DFT results

bixbyite In2O3 in Ia-3, Mg on In's site next to Ti on In's site, charge +1, spin 1/2, on the In site with 6 O at a mean 2.18 Å and the In site with 6 O at a mean 2.19 Å, about C1 symmetry, nucleus: In with 5 O at 2.10 to 2.20 Å, 2.63 Å from the atom with the most spin; HSE06 (remark: a lower, rearranged state exists; the isotropic part lacks core polarization); ¹¹⁵In isotropic hyperfine constant -125 MHz; axial component of the ¹¹⁵In hyperfine tensor, (A∥ − a$_{iso}$)/2 1.14 MHz
indium phosphide (InP), O$_{\mathrm{P}}$–N$_{\mathrm{P}}$, charge 0, spin 1/2, about Cs symmetry, nucleus: In with 1 N at 2.23 Å and 3 P at 2.58 to 2.59 Å, 3.72 Å from the atom with the most spin; r2SCAN on HSE06 geometries (remark: the isotropic part lacks core polarization; in a test radical the isotropic part was over 25% off the all-electron value); ¹¹⁵In isotropic hyperfine constant 188 MHz; axial component of the ¹¹⁵In hyperfine tensor, (A∥ − a$_{iso}$)/2 8.19 MHz